First-principles data

SrBe(CN2)2 (I4/mcm)
functional: r2SCANh
calculated E_gap: 3.75 eV

Li3Ta3OS2F12 (P4/n)
functional: r2SCANh
calculated E_gap: 4.54 eV

calcium tungsten oxide (CaWO4) (I41/a)
functional: r2SCAN0
calculated E_gap: 6.95 eV

TiNb3Te3I5 (Cm)
functional: HSE06
calculated E_gap: 1.09 eV